{"formula": "germanium", "case": "substitutional vanadium, with the pure elements as reservoirs", "xc": "HSE06", "remark": "an unsure finite-size correction; a hybrid suits this metal reservoir poorly; not checked against measurements", "defect formation energy at mid-gap [eV]": 1.17, "favored charge state for the Fermi level at the gap center [e]": -1, "E_f(q = 0, EF = E_VBM) [eV]": 1.51, "E_f(q = -1, EF = E_VBM) [eV]": 1.55}
{"formula": "gas-phase dissociation RhCp(py)⁻ (rearranged) → Rh(py) + Cp⁻", "case": "py: pyridine", "xc": "ωB97M-V//ωB97X-D3(BJ)", "remark": "not checked against measurements", "reaction energy for dissociation at 0 K [eV]": 2.40}
{"formula": "HF-induced Si–O bond scission in Si(CH3)3–OH (low-k OSG cluster model) in water", "case": "3 further explicit waters, etchant at 1 mol/L, direct path with no adduct", "xc": "PBE0-D3(BJ)/SMD//B3LYP-D4", "remark": "this method missed its lab check", "G(reactant complex) − G(separated reactants) at 25 °C [kJ mol⁻¹]": 19.3, "ΔG(separated reactants → TS, 25 °C) for concerted Si–F formation and Si–O cleavage [kJ mol⁻¹]": 100.5, "G_rel of the product complex (25 °C, reference: infinitely separated reactants) [kJ mol⁻¹]": 3.3}
{"formula": "Ir(111), with a quarter layer of O in fcc hollows (2×2)", "case": "Ta atom (in Cl4Ta; bonded to 4 Cl, and to O and 2 Ir of the surface) of reacted TaCl5 (split into Cl4Ta (on Ir and O) and Cl (on Ir)), coverage 0.98 per nm²", "xc": "r2SCAN ΔSCF on r2SCAN+rVV10 geometries", "remark": "its lab check passed, but had no case like this; its calibration, in a metal, may not carry over; other products may be lower; less sure for a transition metal in a compound", "Ta 4f7/2 BE (vs. EF, one-point calibration to experiment) [eV]": 24.39}
{"formula": "polar Pca2₁ HfO2 containing Er on 6.25% of cation sites together with compensating O-site vacancies on 1.56% of O sites", "case": "stress-free, one quasi-random Hf30Er2O63 cell", "xc": "r2SCAN", "mean static dielectric constant at fixed strain": 21.6, "low-frequency dielectric constant along [100], the long axis, at constant strain": 19.1, "clamped static relative permittivity along b": 23.1, "static dielectric tensor component ε33 at fixed strain, with 3 along the polar axis c": 22.6}
{"formula": "S on the Si site at the (110) twin boundary in MnP-type NiSi", "case": "one solute atom per 0.68 nm²", "xc": "RPBE", "remark": "not checked against measurements; the fracture surfaces are metastable", "Rice-Wang change in work of separation per solute atom, solute left in its as-cleaved position (negative if embrittling) [eV]": -1.06}
{"formula": "the gas-phase reaction BH2OCH(CH2N(CH3)2)(CH3) → BH2OCH(CH2NCH3)(CH3) + CH3", "xc": "a collision-limit estimate on r2SCAN-D4//PBE0-D3(BJ) with Lindemann falloff", "remark": "not checked against measurements", "common logarithm of an upper bound to k in s⁻¹ at 300 °C, N2 bath gas at 100 Pa": -2.4}
{"formula": "clean Ru(0001)", "case": "Hf atom (bonded to 4 N, and to 2 Ru of the surface) of intact adsorbed Hf(NEtMe)4, coverage 0.63 per nm²", "xc": "r2SCAN ΔSCF on r2SCAN+rVV10 geometries", "remark": "its lab check passed, but had no case like this; its calibration, in a metal, may not carry over; less sure for a transition metal in a compound", "Hf 4f7/2 BE (vs. EF, one-point calibration to experiment) [eV]": 15.22}
{"formula": "gas-phase reaction Rh(hfac)(cod) → Rh(cod) + hfac", "case": "cod: 1,5-cyclooctadiene, hfac: hexafluoroacetylacetonato", "xc": "ωB97M(2)//PBE0-D3(BJ)", "remark": "not checked against measurements", "bond-breaking enthalpy at 298 K [kJ mol⁻¹]": 484.5}
{"formula": "C15 LaPt2", "case": "r2SCAN structure", "xc": "LAK + Boltzmann transport with a constant mean free path", "remark": "the same calculation in r2SCAN missed its lab check", "1/(e·abs(mean RH)) at 295 K [×10²² cm⁻³]": 0.376, "Hall mobility at 295 K divided by the mean free path in nm [cm2/V·s]": 6.55}
{"formula": "ferroelectric orthorhombic hafnia", "case": "hydrogen-magnesium pair (H_i–Mg_Hf), in its lowest form at each charge", "xc": "HSE06", "remark": "not checked against measurements", "lowest principal value of the force dipole tensor at defect charge q = -1, Fermi level at the top of the valence band (positive when it dilates the crystal) [eV]": 0.4, "middle eigenvalue of the elastic dipole tensor, charge state -1, EF at the valence band maximum (positive for lattice expansion) [eV]": 3.0, "most positive principal value of the elastic dipole tensor for charge state -1, Fermi level pinned at the VBM (positive for an expansive defect) [eV]": 5.4}
{"formula": "NH3 on the clean bixbyite In2O3(111) surface", "case": "coverage 0.56 per nm², intact", "xc": "rev-vdW-DF2//r2SCAN+rVV10", "electronic adsorption energy ΔE_ads, exothermic negative [eV]": -0.95}
{"formula": "amorphous In-Ga-Zn oxide (In:Ga:Zn = 2:1:2)", "case": "O atom (bonded to 1 In, 1 Ga and 2 Zn; to 1 Ga and 2 Zn without the defect; 2.80 Å from the defect) at interstitial H (charge -1; as a hydroxyl; nearest metals Zn at 2.4 Å, In at 2.5 Å, Zn at 2.7 Å, Zn at 2.7 Å and In at 2.9 Å)", "xc": "r2SCAN", "remark": "such values missed their lab check; a learned potential made the glass; metals trap two of the electrons, and in HSE06 such forms are almost never as stable as charge +1; includes a lasting rearrangement of the glass; the sign means little, as η is near 1", "nuclear quadrupole coupling constant C_Q of ¹⁷O [MHz]": -2.81, "EFG asymmetry parameter η": 0.93}
{"formula": "Si–O hydrolysis (cluster: Si(OSiH3)3-OSiH3, model for: SiO2, reagent and solvent: water)", "case": "3 further explicit waters, in pure water, associative path", "xc": "ωB97M-V/C-PCM//B3LYP-D4", "remark": "this method missed its lab check; in ωB97M-V/SMD it lies below a neighboring minimum, so is no barrier from that side", "Gibbs free energy of the first transition state (Si-O bond formation) relative to the separated reactants at 25 °C [kJ mol⁻¹]": 60.8, "G(TS2) − G(separated reactants) for H transfer at 25 °C [kJ mol⁻¹]": 90.6, "Gibbs free energy of TS3 (Si-O bond cleavage and H transfer) relative to the separated reactants at 25 °C [kJ mol⁻¹]": 85.4}
{"formula": "reaction Al(CH3)(Cp)* → Al(CH3)* + (Cp)* on Al/Co-terminated CoAl(110)", "xc": "optB88-vdW//rev-vdW-DF2", "remark": "the same calculation in rev-vdW-DF2 missed its lab check", "forward barrier Ea,fwd, referenced to the adsorbed reactant [eV]": 0.51}
{"formula": "gas-phase reaction TaCl3(NMe2)2 → TaCl2(NMe2)2 + Cl", "xc": "a collision-limit estimate on CCSD(T)//PBE0-D3(BJ)", "remark": "not checked against measurements", "upper bound on log10(k∞/s⁻¹) at 200 °C": -24.3, "upper bound on log10(k∞/s⁻¹) at 300 °C": -17.2, "upper bound on log10(k∞/s⁻¹) at 400 °C": -12.2}
{"formula": "O vacancy with added H near the amorphous Al2O3/amorphous InGaZn4O7 interface", "case": "0.7 Å into the amorphous Al2O3 from interface 1", "xc": "HISS", "remark": "one site in one model; includes a wider rearrangement of the stack; a lower structure may be missing; the passivant doesn't stay bonded at the defect; its depth differs with its charge; not checked against measurements", "passivation reaction energy referenced to H2 molecules, with the Fermi level at mid-gap of amorphous InGaZn4O7 (negative = exothermic) [eV]": -2.15}
{"formula": "cubic yttria", "sg": "Ia-3", "case": "nitrogen substituting for oxygen (N_O), charge +2, spin 1/2, about C1 symmetry", "xc": "PBEsol on HSE06 geometries", "total nitrogen spin population [electrons]": 0.65, "total oxygen spin population [electrons]": 0.31, "total yttrium spin population [electrons]": 0.05}
{"formula": "fluorinated wurtzite ZnO(10-10), with 11.9 F per nm²", "case": "surface Zn atom (bonded to 2 O and 2 F, and to Cl of the adsorbate; 2.7 Å below the adsorbate-free surface's top heavy atom) beside reacted MoO2Cl2 (split into ClMoO2 (on F, O and Zn) and Cl (on Zn)), coverage 0.75 per nm²", "xc": "HSE06 ΔSCF on r2SCAN+rVV10 geometries", "remark": "its lab check passed, but had no case like this; the surface is metastable, as it has a lower form; its calibration, in a metal, may not carry over; other products may be lower", "Zn 2p3/2 core-level binding energy (CLBE, from the surface's pre-adsorption vacuum level, aligned to one measured peak) [eV]": 1028.92}
{"formula": "CH2 adsorbed on Si0.5Ge0.5(100)-(2×1), with one H on each dimer atom", "case": "coverage 0.82 per nm², reacted: CH3 (with H from the surface, on Si)", "xc": "r2SCAN+rVV10", "remark": "not checked against measurements; one random arrangement of the alloy; other products may be lower", "reactive adsorption energy relative to the gas-phase molecule (negative = exothermic) [eV]": -4.78}
{"formula": "Se + Nb system (two neutral atoms in free space)", "case": "lowest electronic state found, relative to the separate atoms", "xc": "scalar-relativistic PBE0", "remark": "not checked against measurements", "interaction energy at a separation of 0.7 Å [eV]": 659.2, "interaction energy at a separation of 0.8 Å [eV]": 405.2, "interaction energy at a separation of 0.9 Å [eV]": 259.4, "interaction energy at a separation of 1 Å [eV]": 168.6, "interaction energy at a separation of 1.1 Å [eV]": 110.2, "interaction energy at a separation of 1.2 Å [eV]": 72.24}
{"formula": "amorphous SiO2 surface with Si-CH3 species at an areal density of 4.1 nm⁻²", "case": "adsorbed atomic O, coverage 0.69 per nm²", "xc": "r2SCAN on r2SCAN+rVV10 geometries", "remark": "one small patch, and a learned potential made the glass; at best metastable, as a reacted form is lower; a bond of the surface opens", "change in the vacuum energy level from the adsorbate-free to the adsorbate-covered surface [eV]": 0.08}
{"formula": "diamond cubic Si", "sg": "Fd-3m", "case": "In on Si's site next to interstitial F, charge 0", "xc": "r2SCAN", "remark": "such values missed their lab check; one k-point can split like atoms by about 0.3 eV; the frozen core may make Si's shifts 10 to 20% too large", "initial-state chemical shift of the silicon 2p binding energy, referenced to the perfect lattice, for the atom with the higher value of 2 distinct kinds lying 3.8 Å from the centre of the defect [eV]": 0.05, "Si 2p binding energy shift relative to defect-free bulk in the initial-state approximation (single atom 4.1 Å from the defect centre) [eV]": -0.08, "Si 2p BE(defective) − BE(pristine), initial state only, 2-atom mean for the lower-valued of 2 kinds of site at 4.2 Å from the defect centre [eV]": -0.01, "initial-state Si 2p core-level binding energy shift relative to the pristine crystal, averaged over 2 atoms at 4.2 Å from the defect center (higher value of 2 inequivalent site types at that distance) [eV]": 0.09, "Si 2p binding energy shift relative to defect-free bulk in the initial-state approximation (single atom 4.4 Å from the defect centre) [eV]": 0.09, "Si 2p binding energy shift relative to defect-free bulk in the initial-state approximation (single atom 5.8 Å from the defect centre) [eV]": 0.10}
{"formula": "the gas-phase ion-pair formation e⁻ + SnHEt2 → SnHEt⁻ + C2H5⁺ + e⁻", "xc": "B2GP-PLYP-D3(BJ)//ωB97X-D3(BJ)", "remark": "not checked against measurements", "thermodynamic energy threshold E_thr at 0 K [eV]": 8.64}
{"formula": "gaseous Te(SH)⁻", "case": "singlet, anion of: (sulfanyl)tellurium", "xc": "ωB97X-D3(BJ)", "Hirshfeld partial charge on tellurium [e]": -0.69, "Hirshfeld charge on the SH ligand [e]": -0.31}
{"formula": "amorphous In-Zn mixed oxide with a molar In-to-Zn ratio of 5:1", "case": "O atom (bonded to 3 In and 1 Zn; 3.74 Å from the defect) at interstitial H (charge -1; as a hydroxyl; nearest metals Zn at 2.1 Å, In at 2.5 Å, In at 2.5 Å, In at 2.6 Å and In at 3.2 Å)", "xc": "r2SCAN", "remark": "such values missed their lab check; a learned potential made the glass; it may ionize in a larger cell; metals trap two of the electrons, and in HSE06 such forms are almost never as stable as charge +1", "nuclear quadrupole coupling constant C_Q of ¹⁷O [MHz]": -3.05, "EFG asymmetry parameter η": 0.51}
{"formula": "a-InGaZnO4 (low density, 5.24 g/cc)", "case": "Ga atom (bonded to 4 O at 1.80 to 1.90 Å), defect-free, quenched sample 1", "xc": "r2SCAN with semicore states", "remark": "such values missed their lab check; a learned potential made the glass; the sign means little, as η is near 1", "gallium-71 quadrupolar coupling C_Q [MHz]": -21.1}
{"formula": "amorphous indium gallium zinc oxide with an atomic ratio of In:Ga:Zn = 1:3:6", "case": "Ga atom (with a share of the trapped electrons; neighbours O at 1.82, 1.90 and 1.92 Å; nearest metal Ga at 2.36 Å; 2.64 Å from the defect) at an O vacancy (charge 0; the missing O was bonded to 1 Ga and 3 Zn; nearest metals Zn at 2.1 Å, Zn at 2.1 Å, Zn at 2.5 Å, Ga at 2.6 Å and Ga at 3.1 Å)", "xc": "HSE06 on r2SCAN geometries", "remark": "such values missed their lab check; a learned potential made the glass; the sign means little, as η is near 1", "gallium-71 quadrupolar coupling C_Q [MHz]": -22.7, "EFG asymmetry parameter η": 0.97}
{"formula": "gaseous SiCl3", "xc": "ωB97M-V//PBE0-D3(BJ)", "ground-state spin multiplicity": 2}
{"formula": "dissociation of adsorbed CH3C(CH2)CH2 into adsorbed CH3C(CH)CH2 and H on the N/Ti-terminated TiN(100) surface", "xc": "rev-vdW-DF2", "stretched C-H bond length in the TS geometry (bond breaking) [Å]": 1.51, "ν‡ (magnitude of the imaginary frequency, fixed slab) [cm-1]": 761, "q_ads(TS), net Bader charge [e]": -0.59, "ZPE difference between transition state and initial state [eV]": -0.17}
{"formula": "fluorinated silica glass (SiOF) at 7 at.% F (simulated as Si36F8O68)", "case": "reaction Si-F + H2O → Si-OH + HF of one molecule with one Si-F bond, at one 1.58 Å bond picked as typical, with the attacked Si bonded to F at 1.58, O at 1.60, O at 1.62 and O at 1.62 Å, and the leaving F to 1 Si", "xc": "r2SCAN+rVV10", "remark": "the glass is a bond-switching model", "zero-point energy correction to the pre-reaction complex energy (relative to the free gas and the empty glass) [eV]": 0.06, "ZPE correction to the TS energy (relative to the gas-phase molecule and the empty glass) [eV]": 0.00, "change in zero-point energy on reaction, from the free gas and the empty glass to the reacted glass and the free by-product [eV]": -0.02}
{"formula": "NH2/NH3-terminated AlN(0001), with NH2 on 3/4 and NH3 on 1/4 of the topmost Al atoms", "case": "reaction Mo(MeCp)(CO)2(NO) → Mo(MeCp)(CO)(NO)* + CO (Mo(MeCp)(CO)2(NO) = dicarbonyl(methylcyclopentadienyl)(nitrosyl)molybdenum), 1.00 nm² cell", "xc": "ωB97M-V//r2SCAN+rVV10", "remark": "r2SCAN+rVV10 missed its lab check on barriers; the polar slab has an unscreened field", "reaction barrier from the adsorbed state [eV]": 1.50, "apparent barrier (transition state vs. separated reactants) [eV]": 0.74}